r2SCAN gives ClCr₂ISe₂ (space group Pmm2, #25) ((001) plane strained biaxially by +3%, remaining dimensions unchanged) a largest local spin magnetic moment μ_spin of 3.200 Bohr magnetons. PBEsol gives ordered Cd₀.₅Zn₀.₅O (space group Pmmn, #59) an average DOS within approximately ±0.2 eV of the Fermi level of 0.129 states/eV per atom. MACE-MPA-0 (machine-learned potential) gives Fe2PtNiN (space group P4/mmm) a bulk modulus of 161 GPa. r2SCAN gives GeMgO₆Te (space group P312, #149) (in the CdGeTeO₆ lattice) a bulk modulus of 80 GPa. PBEsol gives TaWCo6 (space group Pmm2) (-1% biaxial strain in the (001) plane) a cell parameter a of 4.015 Å, a b of 5.031 Å, a unit cell dimension c of 4.478 Å, a theoretical density of 13.19 g/cm³, an average nearest-neighbor distance of 2.461 Å and a minimum distance from W to its nearest neighbors of 2.504 Å. r2SCAN gives CoNi₅Pd₃Pt (space group Pm, #6) a total magnetic moment per atom of 0.75 Bohr magnetons per atom. r2SCAN gives Ag₂Br₄KRb₅ (space group C2/m, #12) a volume per atom of 42.4 Å3/atom. PBEsol+D3 predicts that C₁₄F₈S₂ (space group P2₁/c, #14) (remark: doubtful: it includes the strain energy of another functional's geometry) has a formation energy from the elements of -0.54 eV/atom. When SnAu (B8_1, P63/mmc) is measured, the band gap is 0 eV (a metal, no gap). LDA gives SnAu (space group Pm-3m) a calculated bandgap energy of 0.00 eV. rev-vdW-DF2 gives BaPb₂Rh₃ (space group P6/mmm, #191) (remark: doubtful: it includes the strain energy of another functional's geometry) a formation energy from the elements of 0.08 eV/atom. PBEsol predicts that CuAu-ordered GaP₀.₅As₀.₅ has a mh* (harmonic average over directions) of 0.143 m0. PET-OMAD-S (machine-learned potential) predicts that Ca₂P₄SiSn (space group I-4, #82) has a minimum optical phonon frequency ω_min at the Γ point (imaginary modes negative) of 52.44 cm^-1.